{"formula": "Cu atom inserted into amorphous SiBCN containing 8% H", "case": "net charge +1, mean of the cells", "xc": "r2SCAN", "remark": "not checked against measurements; the glass is a bond-switching model; the guest binds to a flaw of the glass in some cells; may be too low, as a lower state was found", "migration barrier over 10 Å from the lowest-energy site [eV]": 1.91}
{"formula": "additional Ru atom in organosilicate glass (SiCOH) containing one CH3 group for every three Si", "case": "net charge 0, mean of the cells", "xc": "r²SCAN+rVV10 on r²SCAN geometries", "remark": "not checked against measurements; the glass is a bond-switching model; a saddle is unconfirmed; a lower path may be missing", "migration barrier over 10 Å from the lowest-energy site [eV]": 2.32}